cubic Ge3La4 (I-43d, no. 220) by r2SCAN => shear modulus of elasticity 30 GPa, elastic modulus (E) 76 GPa
orthorhombic AlIn2N3 (Cmc21, no. 36) by r2SCAN => shear modulus of elasticity 77 GPa, elastic modulus (E) 200 GPa
Ti2TaC3 (Pnma) by PBEsol => shear modulus of elasticity 219 GPa, elastic modulus (E) 526 GPa
hexagonal Ga2O5Zn2 (P63/mmc, no. 194) by r2SCAN => shear modulus of elasticity 54 GPa, elastic modulus (E) 147 GPa